{"compound": "Ca3Li4N6Si2", "space_group": "C2/m, monoclinic", "system": "neutral V_{N} center (4-fold site), 30-atom supercell, elemental reference states", "method": "r2SCAN meta-GGA", "energy of formation [eV]": 4.67}
{"compound": "Br5ClCs2Ir(100) slab", "space_group": "I4mm, tetragonal", "system": "thickness t = 14.7 Å", "method": "HSE06 hybrid DFT", "maximum spin magnetic moment on a single atom [μ_B]": 0.679}
{"compound": "Nb3Ru", "space_group": "Fm-3m, cubic", "method": "r2SCAN+rVV10", "density of electronic states g(E) within roughly 0.4 eV on either side of the Fermi level [states/eV per atom]": 0.589}
{"compound": "barium thioaluminate (BaAl2S4)", "space_group": "P4/nbm, tetragonal", "system": "(100) face, thickness t = 7.7 Å", "method": "r2SCAN+SOC", "ionization potential (IP) [eV]": 6.57}